Computed values

Nb2IrPtSi2 in P21/c, superlattice period 2 + 2 / r2SCAN / formation energy per atom: -0.90 eV atom⁻¹
HgBiAs in R3m / PET-OMAD-S (machine-learned potential) / formation energy per atom: 0.07 eV atom⁻¹
RbAlAsH in R3m / HSE06 / formation energy per atom: -0.54 eV atom⁻¹
ordered Sn0.5Si0.5O2 in I-4m2 / RPA@r2SCAN / formation energy per atom: -2.20 eV atom⁻¹